First-principles data

We ran perturbation theory (r2SCAN) on beta-V2O5 (temperature: 900, bands: hse06, carriers: electrons, doping: 19) and found that its electronic dielectric constant supplied to AMSET is 6.1.